DFT results

A substitutional nitrogen impurity at the oxygen site neighboring a substitutional gallium impurity at the magnesium site (NO–GaMg) in cubic MgO (space group Fm-3m) (charge -1, spin 1/2, about C4v symmetry, nucleus: O with 5 Mg at 1.97 to 2.08 Å, 2.49 Å from the atom with the most spin) was studied in DD-PBE0 on HSE06 geometries (remark: this charge is never the stable one), where its isotropic ¹⁷O HFCC equals -162 MHz, its A_dip(¹⁷O) (A∥ = A_iso + 2A_dip) equals -14.8 MHz, its ¹⁷O CQ equals 0.86 MHz and its Voronoi atomic spin population ρ equals 0.113 electrons.
Within DFT-HSE06, a substitutional scandium impurity at the hafnium site neighboring a substitutional niobium impurity at the hafnium site (ScHf–NbHf) in monoclinic HfO2 (charge -1, spin 1/2, about C1 symmetry, nucleus: O with 1 Nb at 1.96 Å, 1 Hf at 2.10 Å and 1 Sc at 2.10 Å, 1.96 Å from the atom with the most spin) is found to have an isotropic ¹⁷O HFCC of 4.07 MHz, an A_dip(¹⁷O) (A∥ = A_iso + 2A_dip) of -4.68 MHz, a ¹⁷O CQ of 1.68 MHz, an asymmetry of the EFG tensor of 0.41, a Voronoi atomic spin population ρ of 0.028 electrons and a s-orbital spin population in the atom's PAW sphere of -0.001 electrons.